Task: estimate the PBEsol ΔSCF on r2SCAN+rVV10 geometries result for a surface Hf atom (bonded to 6 O, and to O of the adsorbate; 1.8 Å below the adsorbate-free surface's top heavy atom) beside intact adsorbed tBuCOOH on monoclinic HfO₂(1̄11) hydroxylated to 2.3 bridged and 2.3 terminal OH groups/nm² (at a coverage of 0.76/nm²) (remark: its lab check passed, but had no case like this; its calibration, in a metal, may not carry over; at best metastable, as a reacted form is lower; less sure for a transition metal in a compound).
Answer: core-level Hf 4f7/2 binding energy (from the vacuum level of the adsorbate-free surface, calibrated to one measured line) 21.17 eV

Q: What does HSE06 ΔSCF on r2SCAN+rVV10 geometries give for a Hf atom (in C12H33HfN4; bonded to 4 N, and to O of the surface) of reacted Hf(NEtMe)4 (turned into C12H33HfN4 (with H from the slab, on O)) on SiO₂(0001) (α-quartz, 9.7 geminal silanols/nm²) (at a coverage of 0.70/nm²) (remark: its lab check passed, but had no case like this; its calibration, in a metal, may not carry over; other products may be lower; less sure for a transition metal in a compound)?
A: The core-level Hf 4f7/2 binding energy (from the vacuum level of the adsorbate-free surface, calibrated to one measured line) is 20.63 eV.